Computed values

| Compound | Space group | System | Theory | Remark | net magnetic moment μ [μ_B/atom] |
|---|---|---|---|---|---|
| CuCrS2 | R3m, No. 160 | - | DFT (PBEsol) | - | 0.75 |
| Fe2AgCo | Cmmm | - | DFT-LDA | - | 1.69 |
| CuGa2O4 | Fd-3m, No. 227 | in the unit cell of CuRh2O4 | LDA+U | - | 0.14 |
| NaScMn2O6 | I-42m, No. 121 | - | DFT (PBE) | not the ground state | 0.60 |
| CuSO4 | F-43m | - | DFT-LDA | - | 0.16 |
| MgMn4O8 | R-3m, No. 166 | - | WC | - | 0.77 |
| MnFeCo6 | P4/mmm | -2.4% uniaxial strain along [110] | r2SCAN meta-GGA | - | 1.92 |
| MgP2TiSe6 | C2, No. 5 | - | HSE06+D3(BJ)-ATM | not the ground state | 0.20 |
| FeSe | Cmme, No. 67 | P = 4 GPa | HSE06 hybrid DFT | - | 0.00 |
| ferberite (FeWO4) | P2/c | spins alternating (001) planes | r2SCAN meta-GGA | - | 0.00 |
| TiAu2 | I4/mmm, No. 139 | (001) biaxial strain, ε_∥ = +1.6%, ε_⊥ = 0 | DFT (PBEsol) | - | 0.10 |
| ScV2N2I | P-6m2, No. 187 | - | DFT (PBE) | - | 0.12 |